{"formula": "InAl3P3Sb", "sg": "R3m", "case": "(11-20) surface, 4.1 Å film", "xc": "DFT (LDA)", "valence band maximum below the vacuum level [eV]": 5.82}
{"formula": "BaTi4O6", "sg": "No. 123", "case": "neutral V_O defect (4-fold site), 33-site supercell", "xc": "PBEsol+DMFT", "max. long-lived d moment (PM state) [Bohr magnetons]": 0.316, "highest instantaneous on-site magnetic moment of the d electrons [Bohr magnetons]": 1.519}
{"formula": "SrRu2SiP", "sg": "No. 107", "case": "neutral V_Sr defect, 25-atom host supercell, chemical potentials taken from the elemental phases", "xc": "DFT-HSE06", "remark": "doubtful: it includes the strain energy of another functional's geometry", "defect formation energy [eV]": 4.00}
{"formula": "InVO4", "sg": "Cmcm", "xc": "GAM", "formation energy per atom [eV atom⁻¹]": -1.80}
{"formula": "BaGa5", "sg": "No. 191", "xc": "BEEF-vdW", "remark": "doubtful: it includes the strain energy of another functional's geometry", "formation energy per atom [eV atom⁻¹]": -0.28}
{"formula": "inverse Heusler Mn2CoGa", "sg": "No. 216", "case": "Rh_Co defect, site fraction 1/8", "xc": "N12", "remark": "doubtful", "electronic density of states near the Fermi level (within about 0.4 eV) [states/eV per atom]": 0.589, "electron spin polarization in an energy window around E_F [%]": 59.67, "total magnetic moment per cell [Bohr magnetons]": 16.21, "maximum local spin moment [Bohr magnetons]": 2.483}
{"formula": "H2P2ZrO6", "sg": "No. 147", "case": "atomically thin sheet, 1-layer", "xc": "HSE06+D3", "calculated E_g^dir [eV]": 6.312, "directionally averaged hole effective mass (harmonic mean) [m0]": 1.669}
{"formula": "In2HfCl2Br4(1 1 0) slab", "sg": "No. 12", "case": "film 11.7 angstroms in thickness", "xc": "HISS", "valence band maximum below the vacuum level [eV]": 7.20}
{"formula": "MgLu2Ge2", "sg": "No. 127", "xc": "BEEF-vdW", "electronic density of states near the Fermi level (within about 0.2 eV) [states/eV per atom]": 0.265}
{"formula": "KMnCl3 (potassium manganese chloride)", "sg": "No. 127", "case": "(1 0 0) facet, film 10.3 angstroms in thickness", "xc": "BEEF-vdW", "remark": "not the ground state", "electron affinity [eV]": 4.43}
{"formula": "CaSc2O4 (calcium scandate)", "sg": "No. 63", "case": "Y_Ca defect, site fraction 1/6", "xc": "PET-OMAD-S (machine-learned potential)", "substitution energy E_sub [eV]": -0.87}
{"formula": "HfZr3Ti4N4", "sg": "Pm", "xc": "DFT-r2SCAN", "length of lattice vector a [Å]": 5.165, "cell length b [Å]": 3.162, "unit cell dimension c [Å]": 10.38}
{"formula": "Au2Sb", "sg": "P63/mmc", "case": "(0001) surface, 8.6 Å film", "xc": "DFT (LDA)", "electronic density of states near the Fermi level (within about 0.2 eV) [states/eV per atom]": 0.385}
{"formula": "BaPbZr2O6", "sg": "No. 225", "xc": "MS1", "remark": "doubtful", "directionally averaged hole effective mass (harmonic mean) [m0]": 1.596}
{"formula": "Nb2CoSi2(0 0 1) slab", "sg": "No. 12", "case": "film 15.9 angstroms in thickness", "xc": "DFT-PBEsol", "surface energy [J/m²]": 2.59}
{"formula": "Pt", "sg": "Fm-3m", "xc": "WC", "electronic density of states near the Fermi level (within about 0.4 eV) [states/eV per atom]": 1.560}